otherwise H-covered Ge(110), reaction AlCl3(g) → AlCl2* + Cl* (dissociative adsorption) at two bonded surface atoms (bare Ge and bare Ge), 1.36 nm² cell by r²SCAN+rVV10 (remark: this method missed its lab check on barriers) -> activation barrier (from the adsorbed state) 0.25 eV, transition-state energy (relative to the separated reactants) -1.34 eV, reverse barrier 0.00 eV